## Gd₃Pt₂Si₄ (C2/m, monoclinic)
r2SCAN meta-GGA results
plasma frequency: 2.71 eV
rms Fermi velocity: 3.70 ×10⁵ m/s
resistivity times mean free path: 27.1 ×10⁻¹⁶ Ω m²
lowest plasma frequency: 2.04 eV
highest plasma frequency: 3.18 eV
resistivity times mean free path along best axis: 20.1 ×10⁻¹⁶ Ω m²

## Y₆RhSe₅ (C2/m, monoclinic)
r2SCAN meta-GGA results
plasma frequency: 1.89 eV
rms Fermi velocity: 2.39 ×10⁵ m/s
resistivity times mean free path: 35.2 ×10⁻¹⁶ Ω m²
lowest plasma frequency: 1.57 eV
highest plasma frequency: 2.06 eV
resistivity times mean free path along best axis: 29.9 ×10⁻¹⁶ Ω m²

## La₈P₄Se₃ (C2/m, monoclinic)
r2SCAN+rVV10 results
plasma frequency: 2.84 eV
rms Fermi velocity: 4.08 ×10⁵ m/s
resistivity times mean free path: 28.2 ×10⁻¹⁶ Ω m²
lowest plasma frequency: 2.62 eV
highest plasma frequency: 3.00 eV
resistivity times mean free path along best axis: 26.6 ×10⁻¹⁶ Ω m²

## NdAgAs₂ (P4/nmm, tetragonal)
r2SCAN meta-GGA results
plasma frequency: 5.06 eV
rms Fermi velocity: 10.9 ×10⁵ m/s
resistivity times mean free path: 23.1 ×10⁻¹⁶ Ω m²
lowest plasma frequency: 0.99 eV
highest plasma frequency: 6.16 eV
resistivity times mean free path along best axis: 15.7 ×10⁻¹⁶ Ω m²

## CuAg7Zn4 (P-1)
r2SCAN meta-GGA results
plasma frequency: 7.57 eV
rms Fermi velocity: 11.7 ×10⁵ m/s
resistivity times mean free path: 10.5 ×10⁻¹⁶ Ω m²
lowest plasma frequency: 7.07 eV
highest plasma frequency: 7.93 eV
resistivity times mean free path along best axis: 9.40 ×10⁻¹⁶ Ω m²

## Cu2InTeS2 (Cc)
r2SCAN meta-GGA results
plasma frequency: 2.36 eV
rms Fermi velocity: 3.05 ×10⁵ m/s
resistivity times mean free path: 29.3 ×10⁻¹⁶ Ω m²
lowest plasma frequency: 2.00 eV
highest plasma frequency: 2.84 eV
resistivity times mean free path along best axis: 20.2 ×10⁻¹⁶ Ω m²

## Sc₄RhAg (F4̄3m, cubic)
r2SCAN meta-GGA results
plasma frequency: 1.03 eV
rms Fermi velocity: 1.03 ×10⁵ m/s
resistivity times mean free path: 54.8 ×10⁻¹⁶ Ω m²

## SrRh₆Si₃As (P6̄m2, hexagonal)
r2SCAN meta-GGA results
plasma frequency: 3.36 eV
rms Fermi velocity: 4.51 ×10⁵ m/s
resistivity times mean free path: 20.2 ×10⁻¹⁶ Ω m²
lowest plasma frequency: 3.34 eV
highest plasma frequency: 3.39 eV
resistivity times mean free path along best axis: 19.8 ×10⁻¹⁶ Ω m²